DFT results

Within DFT-r2SCAN, a Zn atom (bonded to 4 O; to 5 O without the defect; 2.11 Å from the defect) at an O vacancy holding two H (charge +2; as one H on metal and a hydroxyl; the missing O was bonded to 2 In and 2 Zn; nearest metals Zn at 1.8 Å, Zn at 2.3 Å, In at 2.5 Å, In at 2.6 Å and Zn at 2.8 Å) in indium zinc oxide (amorphous, 1 In per 3 Zn) (remark: such values missed their lab check; a learned potential made the glass) is found to have a C_Q(⁶⁷Zn) of 35.7 MHz and a η (EFG) of 0.60.

a short-circuited Pt(001)/PbTiO3(001)/Pt(001) capacitor with a tetragonal P4mm film (17 cation planes thick, ending in TiO2, fcc Pt strained to fit the film, abrupt single-domain model, with Hf in place of all the outermost cations at its top interface, polarized away from the top interface) was studied in LDA on r²SCAN+rVV10 geometries (remark: the same calculation in HSE06 missed its lab check; a band edge may be pinned at the Fermi level), where its electron Schottky barrier height with polarization pointing away from the interface equals 0.38 eV, its electron Schottky barrier height with polarization pointing toward the interface equals 0.29 eV, its hole injection barrier at the electrode from which the polarization points away equals 1.26 eV and its p-type SBH (polarization into the interface) equals 1.35 eV.

An O atom (bonded to 2 Ga and 1 Zn at 1.83 to 1.99 Å) in amorphous InGaZnO4 of low density (5.53 g/cm³) (defect-free, quenched sample 6) was studied in LAK on r²SCAN geometries (remark: such values missed their lab check; a learned potential made the glass), where its ¹⁷O quadrupole coupling constant (C_Q) equals 4.22 MHz.

the gas-phase reaction Ru(PhEt)(C4H6) → Ru(C4H6) + PhEt (C4H6: butadiene, PhEt: ethylbenzene) was studied in a collision-limit estimate on ωB97M(2)//PBE0-D3(BJ) (remark: not checked against measurements; far from the other functionals), where its upper-bound log10 k(p→∞) at 200 °C, with k in s⁻¹ equals -19.4, its upper-bound log10 k(p→∞) at 300 °C, with k in s⁻¹ equals -12.6 and its upper-bound log10 k(p→∞) at 400 °C, with k in s⁻¹ equals -7.8.

electron-impact ion-pair formation of Pb⁺ and F⁻ from gas-phase PbF was studied in r²SCAN-D4//ωB97X-D3(BJ) (remark: not checked against measurements), where its minimum energy thermochemically required for the reaction at 0 K equals 8.00 eV.

Within DFT-PBEsol, the band of the antisymmetric deformation of SiH3 bonded to O (2 modes per cell) at the reacting site before the step O-SiH3* + H2O → O-SiH2(OH)* + H2 (earlier: SiH3(NiPr2) binds at O-H and loses NiPr2 as HNiPr2) on hydroxylated α-cristobalite SiO2(101) (single silanols, 4.9 OH/nm²) (in-plane cell area of 1.6 nm²) (remark: not checked against measurements; rough, from few k-points) is found to have an IR intensity per cell summed over both in-plane directions of 130 km/mol.

The reaction SiCl4(g) → SiCl3* + Cl* (dissociative adsorption) at two bonded surface atoms (bare Si and bare Si) on H-terminated Si(110) except at the reaction site (A = 1.25 nm² per surface cell) was studied in transition-state theory on HSE06-D3(BJ)//r²SCAN+rVV10 (remark: r2SCAN+rVV10 missed its lab check on barriers), where its log10 of the rate coefficient in s⁻¹ for crossing the barrier out of the adsorbed state at 800 °C equals 10.1 and its log10 of the rate coefficient in s⁻¹ for crossing the barrier out of the adsorbed state at 1000 °C equals 10.4.

Within one-shot HSE06 on r²SCAN+rVV10 orbitals and geometries, a free-standing (010) slab of polar orthorhombic (Pca21) Hf0.5Zr0.5O2 with 6 cation layers (polar axis c, Hf and Zr in alternate planes, with 1 × (3 O replaced by 2 N) on each face per 27 Å² cell) (remark: this method missed its lab check; the k-mesh can miss a band edge) is found to have an ionisation potential from the bulk valence band maximum at the higher-vacuum-level face of 8.17 eV and a bulk-referenced ionization potential on the side with the lower vacuum level of 6.79 eV.

Zn-Si co-doped wurtzite GaN with 16.7% Zn and 16.7% Si on the cation sites ((0001) film, biaxial strain ε = -2%, one quasi-random cation arrangement in a Ga32Zn8Si8N48 cell) was studied in DFT (LDA) (remark: the same calculation in r2SCAN+rVV10 missed its lab check), where its in-plane optical dielectric constant (perpendicular to c) equals 5.50 and its ε∞ parallel to c equals 5.85.

an isolated pair of neutral Sc and Fe atoms (lowest electronic state found, relative to the separate atoms) was studied in scalar-relativistic Hartree-Fock (remark: not checked against measurements), where its V(r = 0.5 Å) equals 1029.5 eV, its V(r = 0.6 Å) equals 536.3 eV, its V(r = 0.7 Å) equals 288.7 eV, its V(r = 0.8 Å) equals 164.0 eV, its V(r = 0.9 Å) equals 98.47 eV and its V(r = 1 Å) equals 61.82 eV.

V_As in zinc-blende gallium(III) arsenide (F-43m) (charge +2, spin 1/2, about C3v symmetry, nucleus: As with 4 Ga at 2.45 to 2.46 Å, 6.02 Å from the atom with the most spin, mean of 3 alike) was studied in r²SCAN on HSE06 geometries (remark: this charge is never the stable one; the isotropic part lacks core polarization; in a test radical the isotropic part was over 25% off the all-electron value), where its isotropic hyperfine coupling to arsenic-75 equals 10.2 MHz and its ⁷⁵As anisotropic HFCC (A∥ − A_iso)/2 equals 3.20 MHz.

Within HSE06 on r²SCAN geometries, heavily P-doped 4H-SiC (P6_3mc) with 6.25% substitution on the Si sublattice (3.0×10²¹ cm⁻³) (r2SCAN cell dimensions of the dopant-free crystal, periodic neutral dopants, k site 4-fold coordinated by C, local point group 3m, spin-orbit effects excluded) (remark: this method missed its lab check; another form is close in energy, and other methods may prefer it) is found to have a calculated ΔEg (undoped host, same electron density, jellium background) of -0.092 eV, an electron optical mass in the jellium-doped pure host at equal carrier density of 0.482 m₀ and an unscreened ħω_p (undoped host, same electron count, jellium background) of 2.94 eV.

the wet-etch step in which H3PO4 in water breaks the Si-Ge bond of the SiGe cluster model SiH2(GeH3)-GeH3 (3 more waters included explicitly, 1 mol dm⁻³ etchant, proceeds directly with no adduct) was studied in r²SCAN-D4/SMD//B3LYP-D4 (remark: this method missed its lab check), where its Gibbs free energy of the reactant complex relative to the separated reactants at 25 °C equals 30.1 kJ/mol, its G_rel of the first TS (Si-O forming, Si-Ge breaking) at 25 °C, referenced to the free reactants equals 115.8 kJ/mol, its free energy at 25 °C of the bond-cleaved intermediate with a new group on the centre, relative to the isolated reactants equals 99.4 kJ/mol and its Gibbs energy ΔG of the post-reactive complex relative to the reactants at infinite separation (25 °C) equals -25.6 kJ/mol.

The reaction PH3(g) → PH2* + H* (dissociative adsorption; PH2 goes to the Si atom and H to the Ge atom) at the two atoms of one dimer (bare Ge and bare Si) on unpassivated, adsorbate-free Ge(001) surface, 2×1 (A = 2.56 nm² per surface cell) was studied in transition-state theory on HSE06-D3(BJ)//r²SCAN+rVV10 (remark: r2SCAN+rVV10 missed its lab check on barriers), where its decadic logarithm of the rate per available site in 1/s, from the gas phase over the barrier, at 1 Torr and 500 °C equals 4.7, its log10 of the rate coefficient in s⁻¹ for crossing the barrier out of the adsorbed state at 300 °C equals 5.2, its log10 of the rate coefficient in s⁻¹ for crossing the barrier out of the adsorbed state at 400 °C equals 6.3 and its log10 of the rate coefficient in s⁻¹ for crossing the barrier out of the adsorbed state at 500 °C equals 7.1.

Bis(ethylbenzene)molybdenum adsorbed on a full inhibitor layer of acetylacetone (enol) (bound by Hacac → C5H7O2* + ½ H2; 3.3 per nm²) on clean (110) facet of Mo (lateral cell area 1.54 nm², under 10 Pa of gas) was studied in transition-state theory on optB88-vdW//r²SCAN+rVV10 (remark: not checked against measurements; with estimated vibrations), where its log₁₀ of the equilibrium fractional surface coverage of the undissociated molecule at 250 °C, reactions excluded equals -6.4.

Within r²SCAN ΔSCF on r²SCAN+rVV10 geometries, a C atom (in C6H19N2Si, which has no bond to the surface; bonded to 3 H and Si; C-Si 1.84 Å) of reacted SiMe2(NMe2)2 (turned into C6H19N2Si (with H from the slab, with no bond to the surface)) on Ru(0001) with one fcc-bound H atom per top-layer Ru atom (at a coverage of 0.99/nm²) (remark: its lab check passed, but had no case like this; other products may be lower; the hole is probably overscreened in this small cell; a charge-transfer final state, so the main line may lie higher) is found to have a C 1s BE (vs. EF, one-point calibration to experiment) of 285.66 eV.

Within rev-vdW-DF2//r²SCAN+rVV10, the reaction [C4H7O]* + MoO2Cl2 → Cl* + [C4H7O]MoO2Cl* at a full inhibitor layer of butanal (bound by butanal → C4H7O* + ½ H2; 5.6 per nm²) on TiN(100) (clean surface) (A = 1.78 nm² per cell) (remark: not checked against measurements) is found to have a reaction energy to the adsorbed products, relative to the separated reactants of -1.04 eV.

dmap adsorbed on Al-terminated θ-CuAl2(001) precovered with 2.7 dmap per nm² (1.83 nm² cell, dmap: 1-dimethylamino-2-propoxide) was studied in rev-vdW-DF2 (remark: this method missed its lab check on clean surfaces; the surface itself rearranges; the layer rearranges into a higher form than its reference, and a lower one may exist; the search may have missed a lower arrangement of the layer; the clean surface's cell may differ in width), where its shift in adsorption energy vs. the clean surface (positive if weaker) equals 2.11 eV.

the surface reaction SiCl* + H* → HCl* + Si* on the Rh(111) surface was studied in RPBE//rev-vdW-DF2 (remark: only an estimate, as no saddle converged; the top lies below the separated reactants or products), where its activation energy relative to the separately adsorbed reactants equals 1.68 eV.

A Si atom (bonded to 3 Si at 2.36 to 2.51 Å; 2.1 Å from the defect's centre; 4.4 Å into the Si from the interface) at a Si vacancy (charge 0; 4.8 Å into the Si from the interface) in a stack of SiO2/Si(110) stack was studied in PBEsol ΔSCF on HSE06 geometries (remark: atoms' shifts narrowly missed their lab check; one small model of the interface; the frozen core made Si's shifts 12% too large in test molecules), where its ΔEB(Si 2p) relative to the same atom in the defect-free system equals 0.12 eV, its initial-state contribution to the Si 2p core-level shift relative to the same atom without the defect equals 0.56 eV and its final-state contribution to the Si 2p core-level shift relative to the same atom without the defect equals -0.44 eV.

Within G0W0 from r²SCAN + r²SCAN relaxation energies, Re on Si's site in alpha-Si3N4 (P31c) (on the 6c site with 4 N neighbours at a mean 1.74 Å) (remark: spin-orbit coupling matters here, and is left out; less sure for a partly filled d or f shell; the host's gap may be too narrow; not converged with the cell's size; not checked against measurements) is found to have a trap level Et − Ev (0/1-) of 4.01 eV.

Within r²SCAN+rVV10, VOCl3 adsorbed on bare Cu(111) (coverage 1.14 per nm², intact) is found to have a net atoms-in-molecules (Bader) charge on the adsorbate of -0.86 e, a work function shift upon adsorption of 0.86 eV and an absolute Hirshfeld spin moment of the adsorbate of 1.06 μ_B.

a Ge-centred dangling bond with O₂Ge back-bonds near the interface of GeO2 on Ge(001), model #2 (1.1 Å into the amorphous GeO2 from interface 1, total charge 0, reaction: Ge• + H2O → Ge-OH + H) was studied in DFT-r2SCAN (remark: one path at one site in one model; the released atom ends up bonded, not free; an end point may not be fully relaxed; more than one step, with one saddle converged; the path dips below its start; not checked against measurements), where its Ea,fwd equals 1.40 eV.

Within DFT (LDA), perovskite BaTiO3:Zr (2 Zr_Ti per 8 f.u.) (stress-free monoclinic Cm structure, one SQS configuration) (remark: not checked against measurements) is found to have a calculated band gap of 2.34 eV.